We ran RPBE//r²SCAN+rVV10 on the reaction H* + H* → H2(g) (recombinative desorption; both atoms leave one Ge atom) with both atoms from the first of two neighbouring top atoms that aren't dimerised (GeH-H and GeH-H) on H-covered Si(001)-2×1, with its top two layers of Ge (slab model with a 2.36 nm² lateral cell) (remark: not checked against measurements; includes a rearrangement after desorption) and found that its ΔE_des of the gaseous product is -0.49 eV. When the N recoil in aluminum nitride AlN in No. 186 (wurtzite lattice, 4 Al nearest neighbours, simulation cell of 192 atoms at 0 K, initial velocity roughly 3° from directly away from one bonded neighbour, 68° from directly towards a bonded neighbour and at 106° to c, along a line passing 1.4 Å from the N atom 4.1 Å in front) is calculated with r²SCAN molecular dynamics (remark: not checked against measurements; from the kinematics of one head-on collision with a free atom), the threshold H ion energy for any lasting displacement damage is 86.2 eV, the threshold He ion energy for any lasting displacement damage is 31.2 eV, the threshold B ion energy for any lasting displacement damage is 22.0 eV, the threshold F ion energy for any lasting displacement damage is 22.1 eV, the threshold Ar ion energy for any lasting displacement damage is 28.1 eV and the threshold As ion energy for any lasting displacement damage is 40.7 eV. We ran ωB97M-V//ωB97X-D3(BJ) on the gas-phase dissociation BMe2(OAc)⁻ → BMe2 + OAc⁻ (remark: not checked against measurements; the ion is at best metastable; a dipole-bound anion wouldn't show in this basis) and found that its D(0 K) is 2.24 eV. We ran scalar-relativistic CCSD(T) on an isolated pair of neutral H and Cd atoms (lowest electronic state found, relative to the separate atoms) (remark: not checked against measurements) and found that its interaction energy at a separation of 0.05 Å is 9011.6 eV, its interaction energy at a separation of 0.07 Å is 5628.7 eV, its interaction energy at a separation of 0.1 Å is 3274.4 eV, its interaction energy at a separation of 0.125 Å is 2262.1 eV, its interaction energy at a separation of 0.15 Å is 1643.6 eV and its interaction energy at a separation of 0.2 Å is 971.8 eV. We ran r²SCAN on r²SCAN+rVV10 geometries on an N atom (bonded to 3 C and In) of gaseous (3-dimethylaminopropyl)dimethylindium (InMe2(dmp)) (free molecule) and found that its ground-state QTAIM charge of N is -1.15 e and its N Bader charge (core-hole state, incl. hole charge) is -1.15 e. We ran ωB97X-D3(BJ) on the gas-phase reaction HfI4 + Si(OH)(NH2)3 → Hf(OSi(NH2)3)I3 + HI (second reactant: a molecular model of a silanol on nitride; surface modeled: silicon nitride) (remark: the new group bends back onto the metal, which a surface may not allow) and found that its entropy change of the reaction at 298 K and 1 bar is -29.5 J/(mol K) and its ΣZPE(products) − ΣZPE(reactants) is -8.5 kJ mol⁻¹. We ran PBEsol on an interstitial C atom in ordered Hf0.5Zr0.5O2 in No. 7 (ordered phase of the alloy, lowest-energy point on the hopping path) (remark: a rival form or path lies close; not checked against measurements) and found that its V_rel (q = -2, E_F = VBM) is 11.5 Å^3 and its V_rel (q = -2, E_F = CBM) is 7.0 Å^3. We ran optB88-vdW//r²SCAN+rVV10 on the reaction [C5H7O2]* + MoO2Cl2 → Cl* + [C5H7O2]MoO2Cl* at a full inhibitor layer of acetylacetone (enol) (bound by Hacac + OH* → C5H7O2* + H2O; 2.0 per nm²), less one molecule per cell, on amorphous TiO2 film surface with an areal OH density of 4.1/nm² (1.46 nm² of surface per supercell) (remark: not checked against measurements; one patch of a glass that a learned potential made) and found that its ΔE_TS (vs. separated reactants) is -0.03 eV, its E_TS − E_IS, with the adsorbed state as initial state (IS) is 1.04 eV and its reaction energy before product desorption, relative to the separated reactants is -0.83 eV. We ran HSE06 + Boltzmann transport with a constant mean free path on Ca5Ag3 intermetallic in No. 140 (relaxed using the r2SCAN functional) (remark: the same calculation in r2SCAN missed its lab check) and found that its low-field ordinary Hall constant at 295 K for a field applied along the a direction (positive if hole-like) is -7.69 ×10⁻¹⁰ m³/C, its ordinary weak-field Hall coefficient at 295 K with the field along the c axis (negative for electron-like carriers) is 0.067 ×10⁻¹⁰ m³/C and its direction-averaged initial slope dρ_H/dB of the ordinary Hall resistivity at 295 K (negative if electron-like) is -5.10 ×10⁻¹⁰ m³/C. When the decomposition of adsorbed SiHN(C(CH3)(NCH(CH3)2))(CH(CH3)2) to adsorbed SiN(C(CH3)(NCH(CH3)2))(CH(CH3)2) and an adsorbed hydrogen atom on the Co/Si-terminated (100) surface of CoSi is calculated with RPBE//rev-vdW-DF2 (remark: not checked against measurements), the Δ_rE for separately adsorbed species is -0.14 eV. We ran r2SCAN on AlB2-type TaB2 (remark: not checked against measurements) and found that its open-sheet share of the Fermi surface area is 71 % and its relative Fermi surface area of closed electron-like pockets is 29 %. When wurtzite AlN with Mg on 8.33% of the cation sites and Ti on 8.33% of the cation sites (stress-free, one quasi-random Al40Mg4Ti4N48 cell) is calculated with PBEsol (remark: not checked against measurements), the lattice constant a is 3.156 angstrom and the c-axis lattice parameter is 4.984 angstrom. When a surface Ru atom (bonded to 9 Ru, and to O of the adsorbate; level with the adsorbate-free surface's top heavy atom; one of 2 alike) beside intact adsorbed SO2 on uncovered (0001) face of ruthenium (adsorbed at a surface density of 0.99 × 10¹⁴ per cm²) is calculated with PBEsol ΔSCF on r²SCAN+rVV10 geometries, the Ru 3d5/2 core-electron binding energy (CEBE) from E_F on a scale anchored to one measured line is 279.88 eV and the Ru 3d5/2 chemical shift referenced to the substrate's own Ru 3d5/2 line is -0.11 eV. We ran LAK on r²SCAN geometries on a Ga atom (bonded to 4 O; 3.81 Å from the defect) (the lower in coupling of 2 such) at interstitial H (charge -1; as H on metal; nearest metals Zn at 1.6 Å, Zn at 1.7 Å, Zn at 2.9 Å, Ga at 3.2 Å and In at 3.5 Å) in amorphous multicomponent oxide with In, Ga and Zn cations in a mole ratio of 1:1:4 (remark: such values missed their lab check; a learned potential made the glass; usually not the lowest form at this charge; includes a lasting rearrangement of the glass) and found that its ⁷¹Ga quadrupole coupling C_Q (eQV_zz/h) is -19.0 MHz. We ran PBE0-D3(BJ)//ωB97X-D3(BJ) on the gas-phase dissociative ionization e⁻ + n-Si4H10 → SiH3SiH2SiH2 + SiH3⁺ + 2 e⁻ (parent molecule: tetrasilane) (remark: not checked against measurements) and found that its 0 K thermochemical limit for the reaction is 11.32 eV. When the reaction MoO2Cl2 → MoO2Cl* + Cl* at a full inhibitor layer of aniline (bound by aniline → C6H6N* + ½ H2; 2.0 per nm²) on clean (110) facet of W (1.48 nm² of surface per supercell) is calculated with optB88-vdW//r²SCAN+rVV10 (remark: not checked against measurements; an unconfirmed saddle), the ΔE_TS (vs. separated reactants) is -4.41 eV. We ran TASK on interstitial hydrogen near the interface between amorphous Al2O3 and the underlying amorphous InGa3Zn2O8 (0.6 Å inside a-InGa3Zn2O8 from interface 1, coordinated by 1 O (q = +1) or by 1 Ga and 1 Zn (q = -1)) (remark: one site in one model; a metastable level in HSE06; the glass itself may hold the carrier; the H stays a proton, with its electrons on the stack's own atoms; not converged with the cell's size; its depth differs with its charge; the same calculation in HSE06 missed its lab check) and found that its E_t − E_v (0/-1), a-InGa3Zn2O8 is 0.83 eV. We ran RPBE on r²SCAN geometries on Au on W's site in amorphous WN (mean over sites) (remark: not checked against measurements; a learned potential made the glass) and found that its site-substitution energy against elemental bulk Au and W is 2.19 eV. We ran scalar-relativistic r²SCAN on the Mg–Sn pair (neutral atoms, isolated) (lowest-lying state found, rV(r)/(Z_1Z_2) in atomic units) (remark: not checked against measurements) and found that its screening function at an interatomic distance of 1.8 Å is 0.00100, its screening function at an interatomic distance of 2 Å is 0.000392, its screening function at an interatomic distance of 2.2 Å is 8.98e-06 and its screening function at an interatomic distance of 2.4 Å is -0.000212. We ran r²SCAN with spin–orbit coupling + Boltzmann transport with a constant mean free path on the hafnium nickel phosphide Hf2NiP in No. 11 (r²SCAN meta-GGA geometry, axes labelled c, a, b from longest to shortest) (remark: not checked against measurements) and found that its orbital magnetoresistance with the field perpendicular to the current (three-axis average, field × mean free path = 100 T nm) is 1.7 %, its orbital magnetoresistance with the field perpendicular to the current (three-axis average, field × mean free path = 1000 T nm) is 45 %, its orbital Δρ/ρ (B ∥ I, three-axis average, Bℓ = 100 T nm) is 0.73 % and its orbital Δρ/ρ (B ∥ I, three-axis average, Bℓ = 1000 T nm) is 19 %. When gaseous IrF3(OH) (name: trifluoro(hydroxo)iridium) is calculated with r²SCAN-D4//ωB97X-D3(BJ) (remark: not checked against measurements; includes a large, rough spin-orbit shift), the first vertical ionization energy is 11.01 eV. We ran r²SCAN + Boltzmann transport with a constant relaxation time on the platinum copper boride Pt9Cu3B5 in No. 189 (relaxed using the r2SCAN functional) (remark: this method missed its lab check on Hall coefficients for a constant mean free path; the mean Hall coefficient's sign depends on the scattering that is assumed; so anisotropic that a polycrystal's value can lie far from the mean) and found that its low-field ordinary Hall constant at 295 K for a field applied along the a direction (positive if hole-like) is -0.811 ×10⁻¹⁰ m³/C, its ordinary weak-field Hall coefficient at 295 K with the field along the c axis (negative for electron-like carriers) is 4.62 ×10⁻¹⁰ m³/C and its direction-averaged initial slope dρ_H/dB of the ordinary Hall resistivity at 295 K (negative if electron-like) is 0.999 ×10⁻¹⁰ m³/C. When a Zn atom (neighbours O at 1.96, 2.01, 2.15, 2.20 and 2.41 Å; H at 1.81 Å; nearest metal Zn at 2.82 Å; 1.81 Å from the defect) at interstitial H (charge 0; as H on metal; nearest metals Zn at 1.8 Å, Zn at 1.8 Å, Ga at 2.9 Å, Ga at 2.9 Å and Zn at 3.2 Å) in amorphous multicomponent oxide with In, Ga and Zn cations in a mole ratio of 1:3:6 is calculated with HSE06 on r²SCAN geometries (remark: a learned potential made the glass; the structure isn't a minimum in HSE06; the isotropic part lacks core polarization; this form is never the stable one in HSE06), the ⁶⁷Zn isotropic hyperfine parameter A_iso is -16.5 MHz, the smallest-magnitude ⁶⁷Zn A-tensor principal component is -1.0 MHz, the ⁶⁷Zn hyperfine principal value (intermediate in magnitude) is -22.9 MHz and the ⁶⁷Zn HFC tensor principal value of greatest magnitude is -25.7 MHz. When Ru migration by the vacancy mechanism in WSi2 in I4/mmm (on W's site, paired with a vacancy of W) is calculated with RPBE on r²SCAN geometries (remark: not checked against measurements; may not be converged with the cell's size), the impurity–vacancy binding energy (positive if attractive) is 0.23 eV. When gaseous BiO⁺ (singlet, cation of: bismuth monoxide) is calculated with ωB97X-D3(BJ), the internuclear separation R(Bi–O) is 1.829 angstrom. When the fluorine-on-oxygen substitutional defect in amorphous indium-gallium-zinc oxide (In:Ga:Zn molar ratio of 1:1:2) (O site originally coordinated by two Ga (1.86, 1.88 Å) and one Zn (1.99 Å), Fermi level at the CBM, referenced to ½F2 and ½O2) is calculated with r2SCAN (remark: a learned potential made the glass; not checked against measurements; one site in one model; the ion has left its site, so it's more like an interstitial near a neutral vacancy; includes a lasting rearrangement of the glass), the formation energy of the defect in the -1 charge state is 0.49 eV. When MoO2Cl* on Si-terminated t-MoSi2(112) is calculated with optB88-vdW//rev-vdW-DF2 (remark: the same calculation in rev-vdW-DF2 missed its lab check; the surface itself rearranges), the ΔE_ads (negative for stable adsorption) is -4.75 eV and the energy of formation from Mo(s), HCl(g), H2O(g) and H2(g) is -3.29 eV. When (cyclopentadienyl)tris(dimethylamido)hafnium adsorbed on a full inhibitor layer of pivalic acid (bound by tBuCOOH + OH* → C5H9O2* + H2O; 3.3 per nm²), less one molecule per cell, on amorphous HfO2 film surface with an areal OH density of 6.7/nm² (lateral cell area 1.19 nm², under 10 Pa of gas) is calculated with transition-state theory on rev-vdW-DF2//r²SCAN+rVV10 (remark: not checked against measurements; one patch of a glass that a learned potential made; with estimated vibrations), the log10 θ_eq of the intact molecule at 250 °C, neglecting reactions is -7.6. We ran RPBE on r²SCAN+rVV10 geometries on tetragonal (P4mm) KNbO3(001) sandwiched between short-circuited Al(001) electrodes (16 cation planes thick, ending in NbO2 below and KO above, fcc Al strained to fit the film, abrupt single-domain model, polarized toward the top interface) (remark: not checked against measurements; an electrode reconstructed; sensitive to the k-mesh; carriers spilled into the film in r2SCAN+rVV10, so barriers and fields reflect a pinned band edge, not the interface) and found that its internal electric field along the film normal (positive along the polarization) is 0.3 MV/cm. We ran rev-vdW-DF2 on an ordered monolayer of the phosphonic acid C4H11O3P (R-PO(OH)2 → RPO3* + H2, R = butyl) on pristine (100) face of TiN (coverage 4.48 molecules nm⁻², 2 per surface cell) (remark: not checked against measurements) and found that its energy of reaction per attached molecule starting from the unfunctionalised substrate and the gas (negative if downhill) is -2.83 eV, its area-normalised energy of reaction between the uncoated substrate and the vapour (negative when exothermic) is -12.7 eV/nm² and its substrate workfunction (WF) before SAM deposition is 3.19 eV. When interstitial Li at the single Shockley stacking fault (3,1) on (0001) in SiC in P63mc (4H polytype, Zhdanov numbers counted towards the Si face, charge +1) is calculated with PBEsol on r²SCAN geometries (remark: not checked against measurements), the energy of segregation from the guest's lower-energy side of the polar fault to its preferred site within or next to the fault (negative when bound) is 0.009 eV. When the reaction Si-O + H2O → Si-OH + H-O of one molecule with one Si-O bond in Si40O40N18C10H14 model of amorphous SiOCN with 11 at.% hydrogen (at one 1.66 Å bond picked as typical, with the attacked Si bonded to 2 O, 1 N and 1 C, and the leaving O to 2 Si at an angle of 120° to the bond, in the product) is calculated with r²SCAN+rVV10 (remark: the glass is a bond-switching model; the attacked bond doesn't fully break), the atoms-in-molecules (AIM) charge on the Si undergoing attack is 3.11 e, the net Bader charge on the departing O is -1.50 e, the q_Bader(O of the molecule) is -1.45 e and the AIM charge on the hydrogen atom being transferred is 0.66 e.